{"formula": "CoRhIn2O8", "sg": "P-1", "xc": "DFT-PBEsol", "remark": "doubtful", "cell volume per atom [Å³/atom]": 11.0}
{"formula": "Ga3B4Sb7", "sg": "R3m", "xc": "DFT (r2SCAN)", "remark": "metallic, and in good metals electrons carry most of the heat; the lattice part leaves out scattering by electrons, so may be too high", "lowest Γ-point phonon frequency excluding acoustic modes (imaginary reported as negative) [cm⁻¹]": 33.35, "average κL at 300 K [W m⁻¹ K⁻¹]": 27.66, "κL perpendicular to c at 300 K [W m⁻¹ K⁻¹]": 33.36, "c-axis κ_lat at 300 K [W m⁻¹ K⁻¹]": 16.25, "Tr(κL)/3 at 300 K with zero isotopic mass variance [W m⁻¹ K⁻¹]": 28.95}
{"formula": "Rb2CaMgF6", "sg": "Fm-3m", "case": "under 3 GPa pressure", "xc": "DFT (LDA)", "lowest Γ-point phonon frequency excluding acoustic modes (imaginary reported as negative) [cm⁻¹]": 87.41}
{"formula": "Sr4AgAs", "sg": "P2/m", "case": "on the lattice of Ba4AgAs", "xc": "rVV10", "lowest Γ-point phonon frequency excluding acoustic modes (imaginary reported as negative) [cm⁻¹]": 36.15}
{"formula": "InGaSeTe", "sg": "P3m1", "case": "under biaxial strain of -0.5% in the (0001) plane", "xc": "r2SCAN+D4+SOC", "strain energy Es [meV atom⁻¹]": 0.401, "mean biaxial stress (tension positive) [GPa]": -0.435}
{"formula": "Nb10SnPb", "sg": "C2/m", "case": "uniaxial strain ε = -0.75% along [100]", "xc": "PET-OMAD-S (machine-learned potential)", "strain energy Es [meV atom⁻¹]": 0.499, "uniaxial stress (+ tensile, − compressive) [GPa]": -1.137}
{"formula": "Ti3NbMoAl", "sg": "I4/mmm", "xc": "DFT-PBEsol", "bulk elastic modulus [GPa]": 142}
{"formula": "copper aluminum telluride", "sg": "R3m", "case": "uniaxial strain ε = +1.5% along [1-100]", "xc": "PET-OMAD-S (machine-learned potential)", "cell volume per atom [Å³/atom]": 27.2}
{"formula": "C2S", "sg": "Pbam", "xc": "DFT-PBEsol", "electron band mass [m_e]": 0.50}
{"formula": "Cd2SnO4", "sg": "Pbam", "case": "+2.25% uniaxial strain along [001]", "xc": "LMBJ", "calculated Eg [eV]": 2.67}
{"formula": "NbCoNiAl", "sg": "F-43m", "case": "uniaxial strain ε = -1% along [111]", "xc": "DFT-PBEsol", "calculated Eg [eV]": 0.00}
{"formula": "Mg2TiGeO6", "sg": "C2/m", "xc": "SevenNet-l3i5 (machine-learned potential)", "cell volume per atom [Å³/atom]": 9.7}
{"formula": "Mg3Zn3SiO8", "sg": "C2/m", "xc": "hybrid DFT (HSE06)", "calculated Eg [eV]": 4.13}
{"formula": "ordered PbGe0.5Sn0.5", "sg": "R-3m", "xc": "PET-MAD-S 1.6 (machine-learned potential)", "bulk elastic modulus [GPa]": 41}
{"formula": "Ag2InGaSe4", "sg": "I-4", "xc": "DFT (r2SCAN)", "remark": "without LO-TO splitting", "ω_max(Γ) [cm⁻¹]": 235}
{"formula": "ReAlSi", "sg": "P4/nmm", "xc": "DFT-PBEsol", "lowest Γ-point phonon frequency excluding acoustic modes (imaginary reported as negative) [cm⁻¹]": 138.7, "average κL at 300 K [W m⁻¹ K⁻¹]": 21.05, "κL perpendicular to c at 300 K [W m⁻¹ K⁻¹]": 23.64, "c-axis κ_lat at 300 K [W m⁻¹ K⁻¹]": 15.86, "Tr(κL)/3 at 300 K with zero isotopic mass variance [W m⁻¹ K⁻¹]": 21.28}